Within PBEsol, monoclinic ordered CsCuCl1.5Br1.5 [Cm, no. 8] is found to have a minimum distance from Cl to its nearest neighbors of 2.277 Å and a d_max from Cl to its first coordination shell of 2.511 Å.
monoclinic ordered Hf0.5Zr0.5Br2Cl2 [P2, no. 3] was studied in PBE+D3(BJ), where its minimum distance from Cl to its nearest neighbors equals 2.315 Å and its d_max from Cl to its first coordination shell equals 2.643 Å.
monoclinic Au4N3Cl3 [C2, no. 5] was studied in PBEsol, where its minimum distance from Cl to its nearest neighbors equals 2.369 Å and its d_max from Cl to its first coordination shell equals 2.509 Å.
monoclinic iron(II) chloride (FeCl2) [C2/m, no. 12] was studied in rev-vdW-DF2 (remark: not the ground state), where its minimum distance from Cl to its nearest neighbors equals 2.449 Å and its d_max from Cl to its first coordination shell equals 2.459 Å.